amorphous SiO2 with a methylated surface, used as a model of SiOCH, having 2.8 Si-CH3 and 1.4 OH per square nanometer, hexafluoroacetylacetone (enol) adsorbed, 1.45 nm² cell by r²SCAN+rVV10 (remark: not checked against measurements; one patch of a glass that a learned potential made; the slab may have a lower form) -> adsorption energy of the intact molecule, negative when bound -0.86 eV
bare Ru(0001) surface, bis(cyclopentadienyl)ruthenium adsorbed on a full inhibitor layer of trimethoxy(propyl)silane (bound by Si(nPr)(OMe)3 → SiC6H15O3* + ½ H2; 1.9 per nm²), less one molecule per cell,, 1.57 nm² cell by rev-vdW-DF2//r²SCAN+rVV10 (remark: not checked against measurements; it binds more strongly between the inhibitors) -> adsorption energy of the intact molecule, negative when bound -0.90 eV
amorphous Si3N4 surface with 4.3 NH2 nm⁻² and 4.3 NH nm⁻², MoCl5 adsorbed on a full inhibitor layer of CF3COOH (bound by CF3COOH + NH2* → C2O2F3* + NH3; 3.4 per nm²), 1.16 nm² cell by optB88-vdW//r²SCAN+rVV10 (remark: not checked against measurements; one patch of a glass that a learned potential made; the slab has a lower form) -> adsorption energy of the intact molecule, negative when bound -0.82 eV
amorphous Al2O3 with 7.2 OH per nm², dicarbonyl(methylcyclopentadienyl)(nitrosyl)molybdenum adsorbed, 1.11 nm² cell by HSE06-D3(BJ)//r²SCAN+rVV10 (remark: not checked against measurements; one patch of a glass that a learned potential made; the slab has a lower form) -> adsorption energy of the intact molecule, negative when bound -1.19 eV